| crystal | case | theory | remark | result |
|---|---|---|---|---|
| amorphous Ga-Zn oxide (Ga:Zn = 1:5) | Zn atom (bonded to 4 O at 1.94 to 1.97 Å), defect-free, quenched sample 7 | r2SCAN meta-GGA | such values missed their lab check; a learned potential made the glass | ⁶⁷Zn quadrupolar coupling constant C_Q -9.4 MHz; EFG tensor asymmetry 0.69 |
| amorphous Ga-Zn-O with Ga:Zn = 1:2 | Zn atom (bonded to 4 O; 3.96 Å from the defect) at an O vacancy with one H 4.0 Å away (charge -1; as H on metal; the missing O was bonded to 1 Ga and 2 Zn; the metals nearest to the vacant site are Zn at 1.4 Å, Zn at 1.7 Å, Ga at 2.1 Å, Ga at 3.1 Å and Zn at 3.2 Å) | LAK on r2SCAN geometries | such values missed their lab check; a learned potential made the glass; metals trap two of the electrons, and in HSE06 such forms are almost never as stable as charge +1 | ⁶⁷Zn quadrupolar coupling constant C_Q 25.2 MHz |
| amorphous In-Ga-Zn oxide (In:Ga:Zn = 5:1:6) | Zn atom (bonded to 4 O; 3.31 Å from the defect) at interstitial H (charge -1; as H on metal; nearest metals Zn at 1.7 Å, In at 1.9 Å, Zn at 2.2 Å, Zn at 3.3 Å and Zn at 3.3 Å) | HSE06 on r2SCAN geometries | such values missed their lab check; a learned potential made the glass; usually not the lowest form at this charge | ⁶⁷Zn quadrupolar coupling constant C_Q 29.3 MHz |
| amorphous In-Ga-Zn oxide (In:Ga:Zn = 1:1:2) | Zn atom (bonded to 4 O; 3.64 Å from the defect) at an O vacancy holding one H (charge +1; as H on metal; the missing O was bonded to 2 Ga and 1 Zn; nearest metals Ga at 1.8 Å, Zn at 2.2 Å, Ga at 2.9 Å, Zn at 3.1 Å and Zn at 3.2 Å) | HSE06 on r2SCAN geometries | such values missed their lab check; a learned potential made the glass; includes a lasting rearrangement of the glass; the sign means little, as η is near 1 | ⁶⁷Zn quadrupolar coupling constant C_Q 9.5 MHz |
| amorphous 2:1:2 indium-gallium-zinc oxide | Zn atom (bonded to 3 O; to 4 O without the defect; 2.38 Å from the defect) at an O vacancy holding one H (charge +1; as H on metal; the missing O was bonded to 2 In and 1 Zn; nearest metals In at 2.1 Å, Zn at 2.5 Å, Zn at 2.6 Å, In at 2.7 Å and Zn at 3.2 Å) | HSE06 on r2SCAN geometries | such values missed their lab check; a learned potential made the glass | ⁶⁷Zn quadrupolar coupling constant C_Q 55.1 MHz |
| amorphous In-Zn-O with In:Zn = 1:2 | Zn atom (bonded to 4 O; 3.94 Å from the defect) at an O vacancy (charge 0; the missing O was bonded to 1 In and 3 Zn; nearest metals Zn at 1.5 Å, Zn at 1.7 Å, Zn at 1.8 Å, In at 2.8 Å and In at 2.9 Å) | r2SCAN meta-GGA | such values missed their lab check; a learned potential made the glass | ⁶⁷Zn quadrupolar coupling constant C_Q 22.8 MHz; EFG tensor asymmetry 0.36 |
| amorphous In-Zn oxide (In:Zn = 1:5) | Zn atom (with a share of the trapped electrons; neighbours O at 1.87 and 2.00 Å; nearest metal Zn at 2.35 Å; 1.99 Å from the defect) at an O vacancy holding one H (charge -1; as H on metal; the missing O was bonded to 1 In and 3 Zn; nearest metals Zn at 1.9 Å, Zn at 2.0 Å, Zn at 2.1 Å, In at 2.6 Å and Zn at 3.1 Å) | LAK on r2SCAN geometries | such values missed their lab check; a learned potential made the glass; metals trap two of the electrons, and in HSE06 such forms are almost never as stable as charge +1 | ⁶⁷Zn quadrupolar coupling constant C_Q 42.5 MHz; EFG tensor asymmetry 0.79 |
| amorphous In-Zn-O with In:Zn = 2:1 | Zn atom (bonded to 4 O at 1.89 to 2.03 Å), quenched structure 7, no defects | HSE06 on r2SCAN geometries | such values missed their lab check; a learned potential made the glass | ⁶⁷Zn quadrupolar coupling constant C_Q -18.2 MHz |
| amorphous Ga-Zn-O with Ga:Zn = 1:1 | Zn atom (bonded to 4 O; 2.95 Å from the defect) at an O vacancy (charge +2; the missing O was bonded to 2 Ga and 1 Zn; nearest metals Zn at 2.5 Å, Ga at 2.9 Å, Ga at 2.9 Å, Zn at 2.9 Å and Ga at 3.1 Å) | HSE06 on r2SCAN geometries | such values missed their lab check; a learned potential made the glass; includes a lasting rearrangement of the glass; the sign means little, as η is near 1 | ⁶⁷Zn quadrupolar coupling constant C_Q -24.7 MHz |
| amorphous 1:3:6 indium-gallium-zinc oxide | Zn atom (bonded to 4 O; 3.30 Å from the defect) at interstitial H (charge +1; as a hydroxyl; nearest metals Zn at 2.2 Å, Zn at 2.4 Å, Ga at 2.4 Å, In at 2.7 Å and Zn at 2.8 Å) | LAK on r2SCAN geometries | such values missed their lab check; a learned potential made the glass | ⁶⁷Zn quadrupolar coupling constant C_Q -19.4 MHz |
| amorphous 2:1:3 indium-gallium-zinc oxide | Zn atom (bonded to 4 O at 1.89 to 2.09 Å), quenched structure 7, no defects | r2SCAN meta-GGA | such values missed their lab check; a learned potential made the glass; the sign means little, as η is near 1 | ⁶⁷Zn quadrupolar coupling constant C_Q 21.7 MHz; EFG tensor asymmetry 0.90 |
| amorphous 3:1:1 indium-gallium-zinc oxide | Zn atom (bonded to 4 O; 2.37 Å from the defect) at interstitial H (charge +1; as a hydroxyl; nearest metals Zn at 2.4 Å, Zn at 2.4 Å, In at 2.7 Å, In at 2.9 Å and Ga at 3.0 Å) | LAK on r2SCAN geometries | such values missed their lab check; a learned potential made the glass | ⁶⁷Zn quadrupolar coupling constant C_Q 7.1 MHz |
| amorphous In-Zn oxide (In:Zn = 1:3) | Zn atom (bonded to 4 O at 1.91 to 2.01 Å), defect-free, quenched sample 6 | r2SCAN meta-GGA | such values missed their lab check; a learned potential made the glass | ⁶⁷Zn quadrupolar coupling constant C_Q -19.0 MHz; EFG tensor asymmetry 0.25 |
| amorphous 2:3:1 indium-gallium-zinc oxide | Zn atom (bonded to 4 O; 3.40 Å from the defect) at interstitial H (charge -1; as a hydroxyl; nearest metals Ga at 2.6 Å, Ga at 2.6 Å, Ga at 2.8 Å, Ga at 3.4 Å and Zn at 3.4 Å) | HSE06 on r2SCAN geometries | such values missed their lab check; a learned potential made the glass; it may ionize in a larger cell; metals trap two of the electrons, and in HSE06 such forms are almost never as stable as charge +1 | ⁶⁷Zn quadrupolar coupling constant C_Q 17.3 MHz |
| amorphous 1:4:1 indium-gallium-zinc oxide | Zn atom (bonded to 4 O at 1.89 to 2.22 Å), quenched structure 5, no defects | r2SCAN meta-GGA | such values missed their lab check; a learned potential made the glass | ⁶⁷Zn quadrupolar coupling constant C_Q 41.8 MHz; EFG tensor asymmetry 0.35 |
| amorphous phase of InGaZnO4 (270 K/ps quench) | Zn atom (bonded to 4 O; to 5 O without the defect; 3.92 Å from the defect) at an O vacancy (charge +2; the missing O was bonded to 1 In, 1 Ga and 1 Zn; nearest metals Zn at 1.9 Å, In at 2.2 Å, Zn at 2.5 Å, Ga at 3.1 Å and Zn at 3.4 Å) | LAK on r2SCAN geometries | such values missed their lab check; a learned potential made the glass; includes a lasting rearrangement of the glass | ⁶⁷Zn quadrupolar coupling constant C_Q 27.5 MHz |